DFT results

Formula  Space group  Case  Method  Remark  Result
Ge(100)-(2×1), with one Cl on each dimer atom  -  C atom (in C8H24HfN4; bonded to 3 H and N; C-N 1.48 Å; one of 2 alike) of reacted Hf(NMe2)4 (turned into C8H24ClHfN4 (with Cl from the slab, on Ge)), coverage 0.78 per nm²  HSE06 ΔSCF on r2SCAN+rVV10 geometries  its lab check passed, but had no case like this; other products may be lower  C 1s binding energy (referenced to the vacuum level of the adsorbate-free surface, calibrated to one measured line) 290.66 eV
wurtzite AlN:O with 6.25% anion-site substitution and 2.08% of cation sites vacant for charge compensation  -  (0001) film at -1% biaxial strain, Al47N45O3 cell, uniform polarization reversal through the layered hexagonal structure  PBEsol  -  P$_s$ along c (ΔP/2) 134.5 μC/cm2
In-Ga-Zn oxide (amorphous, 1:4:1 metal atomic ratio)  -  O atom (bonded to 3 Ga; 2.55 Å from the defect) at interstitial H (charge -1; as H on metal; nearest metals Zn at 1.6 Å, Ga at 1.8 Å, Ga at 2.4 Å, Ga at 2.8 Å and Ga at 2.9 Å)  r2SCAN  such values missed their lab check; a learned potential made the glass; usually not the lowest form at this charge; includes a lasting rearrangement of the glass  ¹⁷O quadrupole coupling C_Q (eQV_zz/h) 6.43 MHz; η$_Q$ 0.30
gas-phase reaction Ni(CH$_2$CHCH$_2$)$_2$ + SiH$_3$N(CH$_3$)$_2$ → Ni(CH$_2$CHCH$_2$)(N(CH$_3$)$_2$) + SiH$_3$CH$_2$CHCH$_2$  -  -  transition-state theory with Eckart tunneling on ωB97M-V//ωB97X-D3(BJ) (ωB97X-V for some structures)  not checked against measurements; another path may be far faster  log10 per-collision reaction probability (HPL, 100 °C) -24.2; log10 per-collision reaction probability (HPL, 200 °C) -20.6; log10 per-collision reaction probability (HPL, 300 °C) -18.2; log10 per-collision reaction probability (HPL, 400 °C) -16.5
amorphous HfO$_2$ with a surface OH density of 6.7 nm⁻²  -  band of the O-H stretch of hydrogen-bonded OH bonded to Hf (one mode per cell) at the reacting site before the step O-H* + MoO2Cl2 → O-MoO2Cl* + HCl, 1.2 nm² cell  rev-vdW-DF2  not checked against measurements; one small patch, and a learned potential made the glass  surface-normal component of the infrared intensity per cell 36 km/mol
amorphous In$_2$O$_3$  -  In atom (bonded to 6 O; 3.45 Å from the defect) at interstitial H (charge -1; as H on metal; nearest metals In at 1.7 Å, In at 3.1 Å, In at 3.1 Å, In at 3.2 Å and In at 3.5 Å)  r2SCAN  such values missed their lab check, which had only other elements; a learned potential made the glass; usually not the lowest form at this charge; includes a lasting rearrangement of the glass; the sign means little, as η is near 1  C_Q(¹¹⁵In) 127 MHz; η$_Q$ 0.98
GaAs  F$\bar{4}$3m  interstitial Li atom at an intrinsic stacking fault (ISF) on (111), charge +1, relative to its lowest site in the bulk on the polar fault's lower-energy side  r2SCAN (VASP)  not checked against measurements; a relaxation didn't converge; uncertain by about 0.005 eV from the potential step across the fault  site energy at 1.6 Å from the fault center toward the cation face, next to 3 As and 3 Ga -0.026 eV; site energy at 1.7 Å from the fault center toward the cation face, next to 1 Ga and 1 As 0.489 eV; relative defect energy ΔE at a site with 3 arsenic and 3 gallium neighbours, 3.3 Å from the fault mid-plane on the anion-face side 0.519 eV; site energy at 4.5 Å from the fault center toward the anion face, next to 4 As -0.010 eV; site energy at 4.5 Å from the fault center toward the cation face, next to 4 Ga and 6 As 0.124 eV; site energy E$_{site}$ for a position adjacent to 4 As and offset 5.3 Å from the middle of the fault toward the cation-polar face -0.008 eV
In-Ga-Zn oxide (amorphous, 3:1:1 metal atomic ratio)  -  O atom (bonded to 1 In, 1 Ga and 2 Zn; 3.42 Å from the defect) at an O vacancy (charge 0; the missing O was bonded to 2 In and 2 Zn; nearest metals In at 1.6 Å, In at 1.8 Å, Zn at 2.3 Å, Zn at 2.5 Å and Zn at 3.2 Å)  HSE06 on r2SCAN geometries  such values missed their lab check; a learned potential made the glass; includes a lasting rearrangement of the glass  ¹⁷O quadrupole coupling C_Q (eQV_zz/h) -2.75 MHz
HfC  Fm$\bar{3}$m  interstitial chlorine (Cl$_{\mathrm{i}}$) diffusion, at rest Cl takes a site of C and pushes that atom out, under 1 bar each of HCl and H2, as if the solution stayed dilute and no compound formed  RPBE + harmonic transition-state theory on rescaled r2SCAN geometries and vibrations  not checked against measurements; a lower path may have been missed  base-10 logarithm of the permeability in atoms per meter per second at 100 °C -124.8; base-10 logarithm of the permeability in atoms per meter per second at 400 °C -61.7; base-10 logarithm of the permeability in atoms per meter per second at 800 °C -32.3
decomposition of SiBrI$_2$* into SiI$_2$* and Br* over the Mo/Si-terminated (110) facet of MoSi$_2$ in its tetragonal phase  -  -  RPBE//rev-vdW-DF2  -  reaction barrier measured from the adsorbed reactant 0.30 eV
reaction AlH3(N(CH3)3)* → AlH3* + N(CH3)3* on Al-terminated θ-CuAl2(001) precovered with 2.2 hfac per nm²  -  1.83 nm² cell, hfac: hexafluoroacetylacetonate  RPBE//rev-vdW-DF2  the surface itself rearranges; the layer rearranges into a lower form than its reference; the layer has a lower arrangement that the search missed; counts from the reactant's rearranged layer; the search may have missed a lower arrangement of the layer; no saddle, and the path may rise further  activation energy along the proposed path, from the adsorbed reactant 0.26 eV
near-interfacial V_Si center in an Al$_2$O$_3$-on-Si(001) stack  -  1.8 Å into the Si from interface 2, the lower (001) face of Si against Al2O3, at a site bonded to 4 Si  TASK  one site in one model; one charge is only metastable; the defect moves or rebonds away from this site; includes a wider rearrangement of the stack; the same calculation in HSE06 missed its lab check  ε(+1/0) − E$_{VBM}$, Si -1.51 eV
reaction HI* → H* + I* on Ru(0001) precovered with 3.1 Me-amd per nm²  -  1.59 nm² cell, Me-amd: N,N'-dimethylacetamidinate  RPBE//rev-vdW-DF2  the clean surface's value is doubtful; the saddle is mainly another motion than the bond's breaking; it binds differently on the clean surface; the clean surface's cell may differ in width  TS energy shift, covered minus clean surface, gas-referenced 1.65 eV
α-cristobalite SiO2(101) with 4.9 single silanols per nm²  -  band of the torsion of OH bonded to Sn (one mode per cell) at the reacting site before the step Sn-O-H* + HfCl4 → Sn-O-HfCl3* + HCl (earlier: SnCl4 binds at O-H and loses Cl as HCl, then H2O replaces the grafted group's Cl with OH, releasing HCl (three times)), 1.6 nm² cell  PBEsol  such values missed their lab check in r2SCAN+rVV10; less sure, as it couples to atoms that were held  harmonic frequency ω 396 cm⁻¹
beta-Ga$_2$O$_3$  C2/m  Ag$_{\mathrm{Ga}}$, charge -1, spin 1/2, on the Ga site with 6 O at a mean 2.00 Å, about C1 symmetry, nucleus: O with 2 Ga at 1.80 Å and 1 Ag at 2.08 Å, 2.08 Å from the atom with the most spin  r2SCAN on HSE06 geometries  in a test radical the isotropic part was over 25% off the all-electron value  isotropic part of the ¹⁷O hyperfine tensor -83.1 MHz; electron–nuclear dipolar coupling constant T for ¹⁷O (A∥ = A$_{iso}$ + 2T) -16.5 MHz
In2O3 (Ia-3) with Mo on 3.12% of the In sites (9.5×10²⁰ cm⁻³)  -  periodic array of neutral dopants, site beside 6 O, at the undoped r2SCAN lattice, site symmetry -3, no spin-orbit coupling  LAK on r2SCAN geometries  not checked against measurements; another form is close in energy, and other methods may prefer it; dopant states pin the Fermi level, so the carrier count is an estimate  mean energy of the majority-spin Mo d level in the conduction band relative to the VBM 2.27 eV; low-energy edge of the majority-spin molybdenum d level in the conduction band, referenced to the valence band top 2.14 eV; top of the Mo d level for majority spin inside the conduction band, VBM-referenced 2.33 eV; filling fraction of the majority-spin Mo d state in the conduction band 98 %; localisation on the Mo atom of the majority-spin Mo d band in the conduction band 78 %